Calculated properties

Te_I (5-fold site) in CsCaI3 in Cmcm (1 of 18 replaced) was studied in HSE, where its substitutional energy equals 2.1 eV.

Within HSE, Hf_Sc (5-fold site) in Sc2Zn2O5 in R3m (1 of 8 replaced) (remark: doubtful: it includes the strain energy of another functional's geometry) is found to have a substitutional energy of 1.7 eV.

Within r²SCAN, Lu_Sc in K2ScRuO6 in Fm-3m (1 of 4 replaced) is found to have a substitutional energy of 0.0 eV.

Within r2SCAN-L, Co_Ni in SrNiGe3 in I4mm (1 of 5 replaced) (remark: doubtful: it includes the strain energy of another functional's geometry) is found to have a substitutional energy of 0.4 eV.